DFT results

When ZrGe2 (oC12 (ZrSi2), Cmcm) is measured, the band gap is 0 eV (a metal, no gap). When ZrGe2 [P6222] is calculated with DFT (r2SCAN), the calculated band-gap energy is 0.00 eV.

When a (110)-oriented W2Mo3 surface [I4/mmm] (t_film = 4.4 Å) is calculated with DFT (PBEsol), the density of electronic states g(E) within roughly 0.2 eV on either side of the Fermi level is 0.994 states/eV per atom.

When the (110) surface of Hf4MnRh3 [P4/mmm] (9.1 Å film) is calculated with DFT (r2SCAN), the work function is 4.17 eV.

We ran DFT (LDA) on an Y-for-Ta substitution in ditantalum nitride (Ta2N) [P-31m] (site fraction 1/18) and found that its density of electronic states g(E) within roughly 0.4 eV on either side of the Fermi level is 0.313 states/eV per atom.

When a (111)-oriented AuAg3In8 surface [Pm-3m] (t_film = 11.4 Å) is calculated with hybrid DFT (HSE06), the calculated band-gap energy is 0.00 eV.

We ran r²SCAN+rVV10 on Mn2Fe2Co3Ni9 [Pmm2] and found that its density of electronic states g(E) within roughly 0.4 eV on either side of the Fermi level is 0.555 states/eV per atom, its DOS spin polarization near EF is -42.60 % and its maximum spin magnetic moment on a single atom is 3.525 μB.

We ran hybrid DFT (HSE06) on a neutral Ta-on-Ti antisite in Ta3WTi2C6 [P-1] (24-atom cell) and found that its density of electronic states g(E) within roughly 0.4 eV on either side of the Fermi level is 0.243 states/eV per atom.

We ran DFT (r2SCAN) on a Ta-for-Nb substitution (site 1 of 2) in Nb4B2SnAs [P-6m2] (site fraction 1/16) and found that its length of lattice vector a is 3.347 Å, its c lattice constant is 12.92 Å, its average distance from the dopant site to its 3 nearest neighbors is 2.282 Å and its volume change per atom is -0.070 %.

We ran hybrid DFT (HSE06) on a (11-20)-oriented CsLuTe2 surface [P63/mmc] (t_film = 8.8 Å) and found that its calculated band-gap energy is 2.58 eV.

We ran DFT (r2SCAN) on a (101)-oriented WRu5Al4 surface [P4/mmm] (t_film = 11.7 Å) and found that its density of electronic states g(E) within roughly 0.2 eV on either side of the Fermi level is 0.637 states/eV per atom.

When La6Sn3O2 [I4/mmm] is calculated with hybrid DFT (HSE06), the calculated band-gap energy is 0.00 eV.

When Ta3TiC2Sn2 [P3m1] is calculated with PET-OMat-S (machine-learned potential), the bulk elastic modulus is 156 GPa.

We ran DFT (PBEsol) on a Cu-for-Fe substitution in ferric oxide (Fe2O3) [R-3c] (site fraction 1/16) and found that its DOS spin polarization near EF is -71.28 %, its total magnetization of the cell is 17 μB and its maximum spin magnetic moment on a single atom is 1.054 μB.

We ran BEEF-vdW on a Re-for-Mo substitution in V2MoAl [P42/mmc] (site fraction 1/8) (remark: doubtful: it includes the strain energy of another functional's geometry) and found that its substitutional energy is -0.54 eV.

When a (100)-oriented CaRuCuSi2 surface [I-4m2] (t_film = 9.9 Å) is calculated with DFT (LDA) (remark: doubtful: it includes the strain energy of another functional's geometry), the surface energy per unit area is 1.66 J m-2.

When Al5BN6 [P-62m] is calculated with rVV10 (remark: doubtful: the cell and its end members may not have kept one structure), the mixing enthalpy with respect to P-6m2 BN and P-6m2 AlN is 123.1 meV per atom.